The B-N pair (B_Ga–N_i) in GaN (charge +2, spin 1/2, about Cs symmetry, nucleus: B with 3 N at 1.45 to 1.47 Å, part of the defect, 1.45 Å from the atom with the most spin) was studied in r2SCAN on HSE06 geometries, where its ¹¹B nuclear quadrupole coupling eQV_zz/h equals 4.16 MHz and its net unpaired spin inside the atomic Voronoi polyhedron equals -0.010 electrons.